First-principles data

r2SCAN meta-GGA predicts that ordered Hf2.5Ti0.5Co2Li3 [Amm2, orthorhombic] has an average nearest-neighbor distance around Ti (CN = 12) of 2.846 Å.